Calculated properties

- PdNi2 (P-3m1), -1% uniaxial deformation along [0001]: DFT (PBEsol) (remark: doubtful) spin polarization near the Fermi level -76.44 %